Computed values

Q: What does r2SCAN+U give for GaAlCr2O6 in R3?
A: The nearest neighbours (Al–O) is 1.86 Å, the nearest neighbours (Ga–O) is 1.91 Å and the nearest neighbours (Cr–O) is 1.98 Å.

Q: What does HSE06 give for Cs4KH3F2 in Immm?
A: The theoretical least direct gap is 3.90 eV and the theoretical band gap with spin-orbit coupling is 3.83 eV.

Task: estimate the r2SCAN result for Ca2Ag3Zn4Al in P-4m2.
Answer: nearest neighbours (Ag–Zn) 2.56 Å, nearest neighbours (Zn–Al) 2.62 Å and nearest neighbours (Ca–Zn) 3.17 Å

Task: estimate the r2SCAN result for La2PdCuAs2O2 in P-4m2.
Answer: plasma frequency 3.53 eV, rms Fermi velocity 4.92 ×10⁵ m/s, resistivity times mean free path 20.4 ×10⁻¹⁶ Ω m², lowest plasma frequency 0.63 eV, highest plasma frequency 4.30 eV and resistivity times mean free path along best axis 13.8 ×10⁻¹⁶ Ω m²